{"compound": "CaMgAg4Si2S8", "space_group": "Amm2", "method": "r2SCAN", "formation energy [eV atom⁻¹]": -0.84}
{"compound": "Pd3Al", "space_group": "I4/mmm", "method": "MVS", "DOS within ~0.2 eV of EF [states/eV per atom]": 0.391, "average vF [10⁵ m/s]": 6.383}
{"compound": "BaLa2SnO6", "space_group": "P4/mmm", "method": "r²SCAN+rVV10", "calculated band gap [eV]": 0.00}
{"compound": "CdBi2O6", "space_group": "P-31m", "method": "PET-OMat-S (machine-learned potential)", "C44 [GPa]": 27.70, "ν (Hill average)": 0.329, "aggregate compressional wave velocity VP [km s⁻¹]": 4.179, "polycrystalline transverse sound velocity [km s⁻¹]": 2.112, "Debye temperature from elastic constants [K]": 286.2}
{"compound": "ScRh4Ga3", "space_group": "Pmmm", "method": "r2SCAN", "volume [Å³/atom]": 14.2}
{"compound": "Cs2CdSe2", "space_group": "Ibam", "system": "constrained to the Cs2CdS2 lattice", "method": "HSE06", "calculated minimum direct band gap [eV]": 3.202}
{"compound": "Ag6TaNbS8", "space_group": "P-4m2", "method": "LDA", "calculated minimum direct band gap [eV]": 1.743}
{"compound": "Sc2RuCu", "space_group": "Fm-3m", "method": "LDA", "calculated band gap [eV]": 0.00}
{"compound": "Al2Se5", "space_group": "C2/m", "system": "under 3 GPa pressure", "method": "r²SCAN+rVV10", "hole effective mass mh* harmonically averaged over directions [m_0]": 0.775}
{"compound": "BaTiAs2O8", "space_group": "P-3", "method": "DD-RSH-CAM", "calculated band gap [eV]": 6.27}
{"compound": "InBi2", "space_group": "P6/mmm", "system": "-0.8% uniaxial strain along [1-100]", "method": "optB88-vdW", "DOS within ~0.2 eV of EF [states/eV per atom]": 0.528}
{"compound": "UPd2Ge2", "space_group": "I4/mmm", "method": "rVV10", "remark": "not the ground state", "magnetic moment per atom [μB/atom]": 0.50}